{"formula": "Ca1 O5 Pb1 Ti1", "sg": "P-1, triclinic", "xc": "r2SCAN meta-GGA", "remark": "doubtful: the cell and its end members may not have kept one structure", "CaTi2O5–CaPb2O5 mixing energy (P-1 endmembers as reference) [meV/atom]": 48.67}
{"formula": "Ca2TiPb3O10", "sg": "P-1", "xc": "LDA+U", "remark": "doubtful: it includes the strain energy of another functional's geometry", "CaTi2O5–CaPb2O5 mixing energy (P-1 endmembers as reference) [meV/atom]": 14.83}